DFT results

compound  symmetry  case  theory  remark  indium-115 isotropic HFC constant [MHz]  b(¹¹⁵In) (A∥ = a + 2b) [MHz]
bixbyite In2O3  Ia-3  N on O's site next to N on O's site, charge +3, spin 1/2, about C1 symmetry, nucleus: In with 4 O at 2.06 to 2.12 Å and 2 N at 2.34 to 2.40 Å, 2.4 Å from the atom with the most spin  DD-PBE0 on HSE06 geometries  the isotropic part lacks core polarization  -33.1  5.78